Q: What does hybrid DFT (HSE06) give for free-standing h-BN monolayer with an Ru adatom?
A: The thermodynamically stable charge state with the Fermi level at mid-gap is 0.00 e, the most positive thermodynamically stable charge is 1 e and the lower end of the range of stable charges is -1 e.

Q: What does r²SCAN+rVV10 give for one Xe atom in densified a-SiO2 (single-cell bottleneck in a ring containing 7 silicon and 7 oxygen atoms, center-to-nearest-atom distance 1.89 Å in the pristine glass, closest approach 2.73 Å between Xe and O, evaluated at the transition state) (remark: the glass is a bond-switching model)?
A: The largest harmonic wavenumber of the guest species with the host immobilized is 190 cm⁻¹ and the 2nd highest harmonic frequency of the guest (host atoms fixed) is 150 cm⁻¹.

Q: What does PBE0-D3(BJ)//ωB97X-D3(BJ) give for gaseous La(OH) (name: hydroxolanthanum) (remark: not checked against measurements; not a one-electron transition, so may not be a spectrum's first strong band)?
A: The ionisation energy (vertical) is 5.33 eV.

Q: What does harmonic transition-state theory on rev-vdW-DF2 give for the reaction Rh(acac)(cod)* → Rh(CH3C(O)CHC(CH2)O)(cod)* + H* on Rh(111) precovered with 3.8 NH per nm² (1.57 nm² cell, acac: acetylacetonate, cod: 1,5-cyclooctadiene) (remark: this method missed its lab check on clean surfaces' barriers; the barrier may be too high, as the path starts above the reactants' lowest state; any barrier to entering the layer is left out; may be too fast, as any rise to the separated fragments isn't counted)?
A: The log10 of the reactive sticking coefficient at 300 °C, neglecting site blocking by the layer is 0.0.

Q: What does r²SCAN+rVV10 give for an N atom (in C6H18N3Sn; bonded to 2 C and Sn, and to Hf of the surface) of the adsorbed product of the step O-H* + Sn(NMe2)4 → O-Sn(NMe2)3* + HNMe2 on hydroxylated monoclinic HfO2(001) surface (7.6 bridging OH/nm²) (adsorption density 0.95 nm⁻²) (remark: the product may have lower forms)?
A: The shortest N–C bond is 1.47 Å, the longest N-C bond distance is 1.48 Å, the nitrogen–tin bond length is 2.14 Å, the N(adsorbate)-Hf(surface) bond distance is 2.48 Å and the height above the topmost non-hydrogen atom of the adsorbate-free surface is 1.3 Å.

Q: What does hybrid DFT (HSE06) give for extra O atom at an interstitial site near the amorphous HfO2/amorphous InGaZn4O7 interface (in the amorphous InGaZn4O7 layer, 7.1 Å away from interface 1, 0 state bound to 1 In + 1 O + 1 Zn, -2 state to 1 Ga + 1 In + 1 Zn) (remark: one site in one model; the defect moves or rebonds away from this site)?
A: The total spin moment in charge state -1 is 1 μ_B, the shortest bond length of the O atom, to Ga, charge state -1 is 1.902 Å, the intrinsic atomic orbital charge, O atom, q = -1 is -0.98 e and the maximum on-site spin moment from Hirshfeld partitioning, on O, charge state -1 is 0.73 μ_B.

Task: estimate the dielectric-dependent range-separated hybrid r²SCAN result for C adatom defect on a suspended 1T-SnS2 monolayer (remark: depends on the cell's size; the same atoms are lower as another defect; such values missed their lab check).
Answer: E(-1/-2) - E_VBM 3.79 eV, E_CBM - E(-1/-2) -0.21 eV and defect level ε(-1/-2) with respect to the vacuum level -4.23 eV

Q: What does r²SCAN on a learned potential's geometries give for an excess nitrogen atom in a-Ru50Ta50 (results from individual cells averaged) (remark: a learned potential made the glass; too high, as those sites weren't relaxed in DFT)?
A: The median energy of its other sites above the most stable is 1.64 eV.

Task: estimate the PBEsol ΔSCF on r²SCAN+rVV10 geometries result for a Cl atom (in Cl4Mo; bonded to Mo; one of 2 alike) of the adsorbed product of the step MoCl5 → MoCl4* + Cl* on bare Al(111) (coverage 0.91 per nm²) (remark: its lab check passed, but had no case like this; the product may have lower forms).
Answer: Cl 2p3/2 XPS peak position on a Fermi-referenced binding-energy scale calibrated with one measured line 198.19 eV

Task: estimate the RPBE result for Cl-doped Σ3 (112)[1-10] symmetric tilt grain boundary in bcc Mo (areal solute density 1/0.73 nm⁻²) (remark: the same calculation in r2SCAN missed its lab check).
Answer: energy change on moving the solute from a substitutional site in bulk Mo to the most stable segregation site -0.55 eV

Task: estimate the HSE06 on r²SCAN geometries result for an O atom (bonded to 2 In, 1 Ga and 1 Zn; 2.86 Å from the defect) at an O vacancy holding two H (charge 0; as two H on metals; the missing O was bonded to 3 In and 1 Ga; nearest metals Ga at 1.7 Å, In at 2.1 Å, In at 2.3 Å, In at 2.6 Å and Zn at 3.4 Å) in a-InGaZnO4 (remark: such values missed their lab check; a learned potential made the glass; the sign means little, as η is near 1).
Answer: ¹⁷O QCC (C_Q) 2.21 MHz

Q: What does RPBE//r²SCAN+rVV10 give for the reaction H(g) → H(surface) on rearranged form of bare C54-TiSi2(001), after adsorbing 3.8 H per nm² (1.57 nm² cell) (remark: not checked against measurements)?
A: The mean reaction energy between zero coverage and this coverage is -2.30 eV.

Task: estimate the DFT (r2SCAN) result for substitutional hydrogen on an oxygen site, H_O, in amorphous indium tin zinc oxide (In:Sn:Zn = 3:1:2) (averaged over sites) (remark: a learned potential made the glass; not checked against measurements; the RPA puts such levels lower in energy; some of its traps are shallow in r2SCAN, and may ionise in a larger cell).
Answer: E_CBM - E(+1/-1) -1.21 eV and Ec − E(+1/-1), both charge states taken after any downhill hop -1.28 eV

Task: estimate the RPBE result for Al vacancy in Mo3Al (Pm-3n) (remark: the same calculation in r2SCAN missed its lab check on diffusion in compounds).
Answer: E_f,eff (300 °C, stoichiometric composition) 2.91 eV

Q: What does rev-vdW-DF2 on r²SCAN+rVV10 geometries give for lone Zn atom on a substrate-free pristine 1T-TiS2 single layer (remark: not checked against measurements)?
A: The energy barrier for passing through the monolayer from the landing site is 2.13 eV.

Q: What does ωB97M-V//ωB97X-D3(BJ) give for the gas-phase dissociative ionization e⁻ + Ta(NtBu)F3 → Ta(NtBu)F2 + F⁺ + 2 e⁻ (remark: not checked against measurements)?
A: The thermochemical threshold at 0 K is 23.91 eV.

Q: What does ωB97M-V without VV10//ωB97X-D3(BJ) give for gaseous Co(CO)2(NO)(CNMe) (name: dicarbonyl(methyl isocyanide)(nitrosyl)cobalt) (remark: spin-contaminated)?
A: The magnitude of the dipole moment is 6.24 D.

Task: estimate the LAK on r²SCAN geometries result for R3m-structured InGaZnO4 with 7.7×10²⁰ Zr atoms per cubic centimeter in place of 6.25% of its In atoms (crystalline, Ga and Zn in distinct layers, ordered neutral dopants, lattice constants fixed at pristine r2SCAN values, SOC neglected) (remark: not checked against measurements).
Answer: doped-to-undoped band velocity ratio at the Fermi surface, corrected for supercell band folding 0.99, spectral weight of the unfolded band at the Fermi surface 98 %, site-projected band weight on Zr (Fermi surface) 0.4 % and fraction of the band on the replaced host atom prior to doping, at the Fermi surface 1.8 %

Task: estimate the LAK on r²SCAN geometries result for a Ga atom (neighbours O at 1.80, 1.83 and 1.90 Å; H at 1.72 Å; nearest metal Ga at 3.16 Å; 1.72 Å from the defect) at an O vacancy holding one H (charge +1; as H on metal; the missing O was bonded to 2 Ga and 1 Zn; nearest metals Ga at 1.9 Å, Zn at 1.9 Å, Ga at 2.4 Å, Ga at 3.7 Å and Zn at 3.9 Å) in In-Ga-Zn oxide (amorphous, 1:3:2 metal atomic ratio) (remark: such values missed their lab check; a learned potential made the glass).
Answer: ⁷¹Ga NMR quadrupolar coupling parameter C_Q -17.5 MHz and electric field gradient asymmetry parameter 0.81

Q: What does ωB97X-D3(BJ) give for gaseous SnOCl⁻ (singlet, anion of: chlorooxotin)?
A: The harmonic vibrational frequency of mode 1 of 3 (ascending order) is 161 cm⁻¹, the harmonic vibrational frequency of mode 2 of 3 (ascending order) is 244 cm⁻¹ and the harmonic vibrational frequency of mode 3 of 3 (ascending order) is 810 cm⁻¹.

Task: estimate the RPBE//r²SCAN+rVV10 result for the etch step Cl2(g) → Cl (held as an anion, near the surface but with no covalent bond to it) + Cl (on the site's own Ge and its neighbour Ge), with the surface's Ge-Ge parted (the first reaction of Cl2 near the Ge-Ge back bond of (*Ge)2(*GeCl)GeCl) on Ge(100)-(2×1), with one Cl on each dimer atom (1.28 nm² cell) (remark: r2SCAN+rVV10 missed its lab check on barriers; another bond may react more easily; the saddle covers only part of the step).
Answer: barrier height measured from the adsorbed state 0.84 eV, ETS − E_separated reactants 0.97 eV, backward reaction barrier 0.21 eV and overall barrier (largest rise from any state to a later one) 0.97 eV

Task: estimate the DFT-PBEsol result for CaF2-type PtGa2 (remark: not checked against measurements).
Answer: squared Drude plasma energy 68.2 eV²

Q: What does r²SCAN+rVV10 give for tetragonal (P42/nmc) Hf0.5Zr0.5O2 with Te on 6.25% of the cation sites (stress-free, one quasi-random Hf15Zr15Te2O64 cell)?
A: The mean qB(Te) is 2.50 e, the mean qB(Hf) is 2.73 e, the mean qB(Zr) is 2.70 e and the mean qB(O) is -1.35 e.

Task: estimate the r²SCAN+rVV10//rev-vdW-DF2 result for an adlayer of Cp on Al-terminated Al3Ta(110) (supercell area of 1.4 nm²) (remark: not checked against measurements; a forced packing, past saturation).
Answer: E_form per adsorbate (mean, 5.0 nm⁻², reference states CH4(g), H2(g)) 6.73 eV